First-principles data

1. Ti4CoPd in P4/mmm: GGA-PBEsol mean atomic volume 15 Å^3/atom
2. PtAu5Ag4(110) surface in P4/mmm, film 8.1 angstroms in thickness: PET-OMat-S (machine-learned potential) surface energy 0.9 J m-2